First-principles data

When the reaction O-Hf(C5H5)(NMe2)2* + H2O → O-Hf(C5H5)(NMe2)(OH)* + HNMe2 (co-reactant's ligand exchange; following O-H* + HfCp(NMe2)3 → O-Hf(C5H5)(NMe2)2* + HNMe2; the grafted Hf is bonded to one O of the surface) on SiO2(101) surface (α-cristobalite) bearing 4.9 OH/nm² as single silanols (lateral cell area of 1.63 nm²) is calculated with ωB97M-V//r2SCAN+rVV10 (remark: not checked against measurements), the ΔE_ads before reaction (negative if bound) is -0.70 eV, the E(separated products) − E(separated reactants) is -0.66 eV, the reaction energy ΔE, separated reactants → adsorbed products (before desorption) is -1.05 eV and the energy cost of desorbing the gaseous product from the surface is 0.39 eV.
When the reaction Ge2H6(g) → GeH3* + GeH3* (dissociative adsorption) at the two atoms of one dimer (bare Ge and bare Ge) on 2×1-reconstructed Ge(001), otherwise Cl-terminated (lateral cell area of 2.56 nm²) is calculated with RPBE//r2SCAN+rVV10 (remark: not checked against measurements), the ΔE_ads before reaction (negative if bound) is -0.10 eV and the energy of reaction, from isolated reactants to product is -0.95 eV.